| Formula | Space group | Method | Result |
|---|---|---|---|
| Zn2HfSnN4 | I-4 | HSE06 hybrid DFT | calculated least direct gap 3.13 eV; calculated band gap with spin-orbit coupling 2.68 eV |
| MgSO$_{3}$·5H$_{2}$O | P1 | HSE06 hybrid DFT | calculated least direct gap 6.51 eV |
| Rh$_{2}$Mg$_{3}$H$_{12}$ | Pn$\bar{3}$ | HSE06 hybrid DFT | calculated least direct gap 4.43 eV |
| RhLiS$_{2}$ | R$\bar{3}$m | r²SCANh | calculated least direct gap 2.05 eV; density 4.56 g/cm³; energy above competing phases 47 meV/atom |